crystal; symmetry; method; result
C8H14K2O12; P2_1/c; r2SCAN+rVV10; bulk modulus 22 GPa
NiCa3P4; Immm; r²SCAN; "CIE 1976 lightness 63; a* coordinate in CIELAB color space 4; b* 2; chroma in the CIE L*a*b* colour space 4"